First-principles data

tetragonal Sr2Au4AgSn3 (#115), neutral vacancy on the Au sublattice (site 1 of 3), 30-atom cell | GGA-PBEsol | D(E) averaged from about 0.4 eV below to about 0.4 eV above EF: 0.421 states/eV per atom
La2BiO2 (I4/mmm), B substituting for O, 25% B | HSE | D(E) averaged from about 0.4 eV below to about 0.4 eV above EF: 0.190 states/eV per atom
orthorhombic WSnS4 (#59) | HISS | D(E) averaged from about 0.4 eV below to about 0.4 eV above EF: 0.192 states/eV per atom
orthorhombic Ca2Ir4CuGe3 (#21) | GGA-PBEsol | D(E) averaged from about 0.4 eV below to about 0.4 eV above EF: 0.394 states/eV per atom
orthorhombic Y5Ni2Te (#69), neutral O interstitial, 32-atom cell | HSE | D(E) averaged from about 0.4 eV below to about 0.4 eV above EF: 0.658 states/eV per atom
tetragonal VPt14Zn (#123), Au-for-Pt substitution (site 1 of 5), 1 in 28 | HISS | D(E) averaged from about 0.4 eV below to about 0.4 eV above EF: 0.615 states/eV per atom
tetragonal ZrCo2BSi (#107), Pd-for-Co substitution, 1 in 10 | SOGGA | D(E) averaged from about 0.4 eV below to about 0.4 eV above EF: 0.539 states/eV per atom
rhombohedral Ti3InS6 (#148), Al-for-In substitution, 1 in 4 | GFN1-xTB (tight binding) | D(E) averaged from about 0.4 eV below to about 0.4 eV above EF: 2.029 states/eV per atom